First-principles data

Zr(NMe2)4 adsorbed on bare Cu(100), coverage 0.99 per nm², intact by vdW-DF2 → shortest interfacial Zr-Cu bond, adsorbate Zr to substrate Cu 3.17 angstrom